compound; space group; method; remark; Pugh's ratio B/G; longitudinal wave velocity [km s⁻¹]; transverse sound velocity [km s⁻¹]; average speed of sound [km s⁻¹]; Debye characteristic temperature [K]; minimum lattice thermal conductivity κ_min [W m-1 K-1]
Ba3Sr2; R-3m; DFT (r2SCAN); metallic, and in good metals electrons carry most of the heat; 2.20; 2.22; 1.18; 1.32; 98; 0.16
Li2VO(P2O7); P21/c; r2SCAN+U; -; 0.80; 5.30; 3.63; 3.96; 530; 1.4
MnH2CPO6; No. 12; r2SCAN+U; -; 3.45; 5.40; 2.47; 2.78; 378; 1.2
PtTiZr2; No. 123; DFT (r2SCAN); metallic, and in good metals electrons carry most of the heat; 3.22; 4.49; 2.11; 2.37; 263; 0.67
Ag2ScSi2; No. 139; DFT (r2SCAN); metallic, and in good metals electrons carry most of the heat; 2.52; 5.27; 2.68; 3.01; 345; 0.88
C3H14AgClN6OS3; P-1; r2SCAN+rVV10; -; 2.15; 3.67; 1.97; 2.20; 296; 0.87
C2H3KN8O2; P-1; r2SCAN+rVV10; -; 2.03; 4.62; 2.52; 2.81; 380; 1.1
Ti7P4; No. 12; DFT (r2SCAN); metallic, and in good metals electrons carry most of the heat; 1.82; 7.71; 4.34; 4.83; 585; 1.5
Na4B2O5; No. 15; DFT (r2SCAN); -; 2.04; 6.06; 3.30; 3.68; 490; 1.4
GaRu2Y2; No. 71; DFT (r2SCAN); metallic, and in good metals electrons carry most of the heat; 3.18; 4.68; 2.20; 2.48; 272; 0.69
VFeTe3; No. 11; r2SCAN+rVV10; metallic, and in good metals electrons carry most of the heat; 1.52; 2.84; 1.68; 1.86; 187; 0.39
Pd3CoLa4; No. 25; DFT (r2SCAN); metallic, and in good metals electrons carry most of the heat; 3.39; 3.34; 1.53; 1.73; 176; 0.42
orthorhombic perovskite SnSrO3; No. 62; DFT (r2SCAN); -; 1.89; 6.58; 3.67; 4.08; 514; 1.4
GeSb4S7; P21/m; r2SCAN+rVV10; -; 1.69; 3.36; 1.93; 2.14; 220; 0.48
γ-WFe2O6; -; r2SCAN+U; -; 2.43; 6.85; 3.53; 3.95; 536; 1.6
SnPd9Cr2; No. 123; DFT (r2SCAN); metallic, and in good metals electrons carry most of the heat; 3.12; 4.72; 2.24; 2.52; 303; 0.83